r²SCAN gives Nb2Co2Ir [P4/mbm] a colour CIELAB (L*) of 79, a colour CIELAB (a*) of 1, a colour CIELAB (b*) of -1 and a colour CIELAB (C*) of 2.